| Crystal | Case | Theory | Remark | Reaction energy from the separated reactants to the adsorbed products [eV] |
|---|---|---|---|---|
| amorphous HfO2 with 6.7 OH per nm² | reaction HfCl4 → HfCl3* + Cl* at a full inhibitor layer of 1,2-ethanedithiol (bound by ethanedithiol + OH* → C2H5S2* + H2O; 3.3 per nm²), less one molecule per cell,, 1.19 nm² cell | ωB97M-V//r2SCAN+rVV10 | not checked against measurements; one patch of a glass that a learned potential made; the inhibitors move aside, over an unknown barrier | -1.69 |